{"formula": "Lu2Hf2N3", "sg": "R-3m", "case": "single oxygen impurity atom", "xc": "r²SCAN", "solution energy of O on the N site [eV]": -6.38, "E_sol(O_N) at the solubility limit [eV]": -0.19, "ΔV per O-for-N substitution [Å3]": -1.6}